First-principles data

Formula; Space group; Functional; ρλ along the worst axis [×10⁻¹⁶ Ω m²]
orthorhombic calcium gold arsenide (Ca6Au5As); Immm, No. 71; r²SCAN; 32.7